Calculated properties

crystal, symmetry, system, theory, remark, result
monoclinic hafnium oxide, -, "defect pair of a vacant O site and a Ti-for-Hf substitution, O site surrounded by 4 Hf atoms averaging 2.20 Å away, m_tot(q = -1) = 1 μB, m_tot(q = -2) = 2 μB", HSE06, such energies were too low in their lab check, vertical photoionization energy for electron emission from charge state -2 1.35 eV
alpha-Al2O3, R-3c, "Mg on Al's site next to interstitial H, net spin 0 μB at charge 0 and 1 μB at charge -1, in a metastable form at charge 0", HSE06, one charge is never the lowest (negative U); such energies were too low in their lab check, vertical photoionization energy for electron emission from charge state -1 5.94 eV; vertical photoluminescence energy for hole capture at charge -1 2.18 eV
c-indium oxide, -, "Mn-for-In substitution, In site with O coordination number 6 and average bond distance 2.19 Å, supercell moment 3 μB for charge +1, 4 μB for charge 0, metastable atomic arrangement for charge +1", r2SCAN, such energies were too low in their lab check, vertical photoionization energy for electron emission from charge state 0 1.34 eV
diamond cubic Si, Fd-3m, "In on Si's site next to Te on Si's site, net spin 0 μB at charge +1 and 1 μB at charge 0", HISS, depends on the cell's size; such values missed their lab check, vertical photoionization energy for electron emission from charge state 0 0.11 eV; vertical photoluminescence energy for hole capture at charge 0 1.31 eV; E_abs for hole photoemission to the valence band from q = +1 (vertical) 1.37 eV
fluorite calcium fluoride, -, "Y-for-Ca substitution, net spin moment: 1 μB for charge 0, 0 μB for charge -1, metastable defect configuration for charge -1", DD-r2SCAN, one charge is never the lowest (negative U); such values missed their lab check, vertical photoionization energy for electron emission from charge state -1 2.21 eV; vertical photoluminescence energy for hole capture at charge -1 10.55 eV
m-zirconia, -, "C interstitial defect, net spin moment: 1 μB for charge +3, 0 μB for charge +2, metastable defect configuration for charge +3", HISS, one charge is never the lowest (negative U); the host also self-traps holes; such values missed their lab check, E_abs for hole photoemission to the valence band from q = +3 (vertical) 3.23 eV
wurtzite aluminum nitride, -, "defect pair of a vacant N site and a Ca-for-Al substitution, spin-polarized, total moment 1 μB at charge state -1 and 0 μB at charge state -2", DD-r2SCAN, a lower electronic state was found; such values missed their lab check, vertical photoionization energy for electron emission from charge state -2 1.56 eV; vertical photoluminescence energy for hole capture at charge -2 5.09 eV; E_abs for hole photoemission to the valence band from q = -1 (vertical) 6.60 eV
alpha-quartz silica, P3_221, "defect pair of a H interstitial defect and a C-for-Si substitution, net spin moment: 1 μB for charge 0, 0 μB for charge -1, metastable defect configuration for charge -1", HISS, it has rearranged away from the named sites; one charge is never the lowest (negative U); such values missed their lab check, vertical photoionization energy for electron emission from charge state -1 4.09 eV; vertical photoluminescence energy for hole capture at charge -1 4.89 eV
α-quartz germanium dioxide, P3_121, "H interstitial defect, spin-polarized, total moment 0 μB at charge state +1 and 1 μB at charge state 0", r2SCAN, one charge is never the lowest (negative U); such energies were too low in their lab check, vertical photoionization energy for electron emission from charge state 0 2.26 eV; vertical photoluminescence energy for hole capture at charge 0 1.96 eV
beta-Si3N4, P63/m, "Ge on Si's site next to interstitial H, net spin 0 μB at charge +1 and 1 μB at charge 0", HSE06, it has rearranged away from the named sites; one charge is never the lowest (negative U); such energies were too low in their lab check, vertical photoionization energy for electron emission from charge state 0 5.29 eV; vertical photoluminescence energy for hole capture at charge 0 0.48 eV
InGaZnO4, P2/m, "Al on Zn's site next to a vacancy of Ga, with its cations ordered, net spin 1 μB at charge +1 and 0 μB at charge 0", HSE06, one charge is never the lowest (negative U); such energies were too low in their lab check, vertical photoionization energy for electron emission from charge state 0 2.75 eV; vertical photoluminescence energy for hole capture at charge 0 0.27 eV
monoclinic gallium oxide, -, "defect pair of a vacant O site and a Ca-for-Ga substitution, mean bond lengths 1.91 Å to the 3 Ga neighbours of the O site and 2.00 Å to the 6 O neighbours of the Ga site, net magnetization 1 μB at charge +2 and 0 μB at charge +1, metastable configuration of charge +2", DD-r2SCAN, the host also self-traps holes; such values missed their lab check, E_abs for hole photoemission to the valence band from q = +2 (vertical) 2.47 eV
rutile titanium dioxide, P4_2/mnm, "Mn-for-Ti substitution, spin-polarized, total moment 4 μB at charge state +1 and 3 μB at charge state 0", DD-r2SCAN, the same atoms are lower as another defect; depends on the cell's size; the host also self-traps holes; such values missed their lab check, E_abs for hole photoemission to the valence band from q = +1 (vertical) 1.52 eV
bixbyite scandium oxide, -, "Zr-for-Sc substitution, Sc site surrounded by 6 O atoms averaging 2.12 Å away, m_tot(q = +1) = 0 μB, m_tot(q = 0) = 1 μB", r2SCAN, one charge is never the lowest (negative U); such energies were too low in their lab check, vertical photoionization energy for electron emission from charge state 0 1.27 eV; vertical photoluminescence energy for hole capture at charge 0 3.17 eV
zincblende gallium antimonide, -, "vanadium-for-Ga substitution, spin-polarized, total moment 2 μB at charge state 0 and 3 μB at charge state -1", DD-r2SCAN, such values missed their lab check, vertical photoionization energy for electron emission from charge state -1 0.27 eV; vertical photoluminescence energy for hole capture at charge -1 0.44 eV; E_abs for hole photoemission to the valence band from q = 0 (vertical) 0.69 eV
4H-silicon carbide, -, "defect pair of a H interstitial defect and an O-for-C substitution, quasi-cubic (k) C site, total magnetic moment 1 μB for q = 0 and 0 μB for q = -1, metastable configuration for q = 0", DD-r2SCAN, such values missed their lab check, vertical photoionization energy for electron emission from charge state -1 1.91 eV; vertical photoluminescence energy for hole capture at charge -1 1.59 eV
hexagonal lanthanum oxide, -, "Co-for-La substitution, spin-polarized, total moment 6 μB at charge state +2 and 5 μB at charge state +1", HISS, the same atoms are lower as another defect; the spin is unsure; a lower electronic state was found; the host also self-traps holes; such values missed their lab check, E_abs for hole photoemission to the valence band from q = +2 (vertical) 2.42 eV
cubic diamond (carbon), -, "defect pair of a H interstitial defect and S at a substitutional site, spin-polarized, total moment 1 μB at charge state 0 and 0 μB at charge state -1", HSE06, such energies were too low in their lab check, vertical photoionization energy for electron emission from charge state -1 0.36 eV; vertical photoluminescence energy for hole capture at charge -1 4.94 eV
α-germanium, -, "defect pair of C at a substitutional site and C at a substitutional site, net spin moment: 0 μB for charge -2, 1 μB for charge -3, metastable defect configuration for charge -2", HSE06, the pair isn't bound at some charges; such energies were too low in their lab check, vertical photoionization energy for electron emission from charge state -3 0.26 eV; vertical photoluminescence energy for hole capture at charge -3 0.53 eV
HfZrO4, Pc, "Zn on Hf's site, net spin 1 μB at charge -1 and 0 μB at charge -2", r2SCAN, one charge is never the lowest (negative U); the host also self-traps holes; such energies were too low in their lab check, E_abs for hole photoemission to the valence band from q = -1 (vertical) 1.43 eV
zincblende gallium phosphide, F-43m, "Pt-for-Ga substitution, spin-polarized, total moment 1 μB at charge state -2 and 0 μB at charge state -3", r2SCAN, such energies were too low in their lab check, vertical photoionization energy for electron emission from charge state -3 0.25 eV; vertical photoluminescence energy for hole capture at charge -3 1.59 eV
wurtzite beryllium oxide, P6_3mc, "vacant O site, spin-polarized, total moment 1 μB at charge state -1 and 0 μB at charge state -2", DD-r2SCAN, one charge is never the lowest (negative U); a lower electronic state was found; such values missed their lab check, vertical photoionization energy for electron emission from charge state -2 4.06 eV; vertical photoluminescence energy for hole capture at charge -2 7.66 eV
zincblende gallium arsenide, -, "defect pair of a H interstitial defect and a N-for-As substitution, net spin moment: 1 μB for charge 0, 0 μB for charge -1, metastable defect configuration for charge -1", HISS, such values missed their lab check, vertical photoionization energy for electron emission from charge state -1 0.49 eV; vertical photoluminescence energy for hole capture at charge -1 1.23 eV